Computed values

ZrSi5N8 in Pm, No. 6 / MACE-MPA-0 (machine-learned potential) (remark: without LO-TO splitting) / maximum zone-center phonon frequency (no LO-TO splitting) 938 cm⁻¹